With CHGNet 0.3.0+D3(BJ) (machine-learned potential), we obtain for GeO4Ti (P-42_1m) (-0.75% biaxial strain in the (001) plane) an atomic volume of 10.0 Å³ per atom.
Calculations on AlBNP (P-6m2) with PBE+D3(BJ) yield an atomic volume of 14.1 Å³ per atom.
With PBEsol, we obtain for C3Si7 (Imm2) (at 4 GPa) an atomic volume of 13.8 Å³ per atom.
Calculations on Co20Mn3P6 (Fm-3m) with PBE yield an atomic volume of 11.4 Å³ per atom.
With PBEsol+U, we obtain for ordered Cd0.5Zn0.5Te (P3m1) an atomic volume of 30.7 Å³ per atom.
Calculations on GeO6Si2 (C2) (+0.75% uniaxial strain along [001]) with rigid-ion Morse (force field) yield an atomic volume of 13.8 Å³ per atom.
Calculations on C5Hf4Ta (R-3m) with SevenNet-l3i5 (machine-learned potential) yield an atomic volume of 12.3 Å³ per atom.
Calculations on Al3N8Ta3 (Pm) with PET-OMat-S+D3(BJ) (machine-learned potential) yield an atomic volume of 13.2 Å³ per atom.